First-principles data

Compound, Theory, Remark, Barrier to pass through the sheet from its deepest site [eV]
one Mo atom on free-standing monolayer GaSe with one Se vacancy in the upper face, RPBE on r2SCAN+rVV10 geometries, not checked against measurements; the top is a crossing of two electronic states; leaving the opening costs more, 3.87